First-principles data

HSE06 gives interstitial B in CaF2 [Fm-3m] a distance from the B atom to its nearest neighbour, F (charge +3) of 1.38 Å, a distance from the B atom to its nearest neighbour, F (charge +1) of 1.44 Å, a distance from the B atom to its nearest neighbour, F (charge 0) of 1.44 Å, a distance from the B atom to its nearest neighbour, F (charge -1) of 1.47 Å and a distance from the B atom to its nearest neighbour, Ca (charge -3) of 2.30 Å.